Calculated properties

1. Ca2 H4 Ni1 [C2/c]: r²SCAN electron effective mass 1.60 m_e
2. F6 Sr1 Tc1 [R-3]: r²SCAN electron effective mass 7.80 m_e
3. C12H12BBrCdN8 [P4/n]: r²SCAN+rVV10 electron effective mass 2.80 m_e
4. CuSeO4 (copper selenate) [C2/c]: r²SCAN electron effective mass 7.70 m_e
5. C18H26CuN4O4 [P-1]: r²SCAN+rVV10 electron effective mass 47.00 m_e
6. Ca4SbAsO [I4mm]: r²SCAN electron effective mass 0.30 m_e
7. Ga1 In1 Mo1 O6 [P42nm]: r²SCAN electron effective mass 0.88 m_e
8. Cs2 In1 Li1 Sb2 [Ibam]: r²SCAN+rVV10 electron effective mass 0.53 m_e